Computed values

HSE06+D3(BJ) gives PdPt2TeS5 (space group Cm) a calculated band gap of 0.3 eV.
HSE06@PBE gives KNO$_3$ (space group R3m) (ε$_{biax}$ = +1% in the (10$\bar{1}$0) plane, all other strains zero) a calculated band gap of 5.2 eV.